DFT results

At the DFT-PBEsol level, LaZnO$_{2}$ (lanthanum zinc oxide) [P4/mmm] (remark: doubtful: the cell and its end members may not have kept one structure) shows a ΔH$_{mix}$ relative to ZnO (F$\bar{4}$3m) and LaO (F$\bar{4}$3m) of -216.8 meV per atom.